1. Cs2RbPb2Cl7 (I4/mmm): r2SCAN+rVV10 m_h (∥ ab) 0.27 m_0
2. Mg14CrSb (P-6m2): DFT-r2SCAN DOS(E_F) (with SOC) 0.38 per eV per atom
3. Y2ZrIr3 (P63/mmc): DFT-r2SCAN mean Bader charge on yttrium atoms 1.64 e, mean Bader charge on zirconium atoms 1.42 e, mean Bader charge on iridium atoms -1.57 e
4. Sr3Pt2Ga4 (C2/m): DFT-r2SCAN ρλ along the worst axis 23.9 ×10⁻¹⁶ Ω m²